Computed values

Compound & Space group & Theory & Average distance from the Ge site to its 6 nearest neighbors [Å] \\
\hline
GeWSe4 & P2/m & rev-vdW-DF2 & 2.651 \\
MgGeC2N4 & C2/m & PBE & 2.389 \\
HfGe2SiO8 & Pm & PBEsol & 1.905 \\
ZrGeO4 (zirconium orthogermanate) & P2/c & PBEsol & 1.929 \\
ordered Ge0.75Si0.25O2 & C2/m & PBEsol & 1.894 \\